rhombohedral ordered Ga0.5Al0.5Sb (space group R3m), substitutional Si on the Ga site (Si_{Ga}), on 1 of 7 sublattice sites | PBE (remark: doubtful) | substitution energy: 1.30 eV
tetragonal Al4CuIr (space group I422), substitutional Ru on the Ir site (Ru_{Ir}), on 1 of 4 sublattice sites | PBEsol | substitution energy: 0.65 eV
rhombohedral AlGaO3 (space group R3), substitutional Zn on the Al site (Zn_{Al}) (site 2 of 2), on 1 of 8 sublattice sites | PBEsol | substitution energy: 5.86 eV
LiBO2 (space group P21/c), N substituting for O (4-fold site), 1 in 16 | r2SCAN | substitution energy: 5.23 eV